DFT results

Within LDA, Mg2RuPt9 [No. 123] is found to have a density of states within about 0.4 eV of the Fermi level of 0.983 states/eV per atom.
Within r²SCAN+rVV10, a neutral Ni-on-vanadium antisite defect in VNi [No. 129] (cell size N_atoms = 32) is found to have a density of states within about 0.4 eV of the Fermi level of 0.881 states/eV per atom, a spin polarisation near the Fermi level of -1.14 %, a net spin moment of the cell of 3.025 μB and a largest spin moment on one atom of 0.782 μB.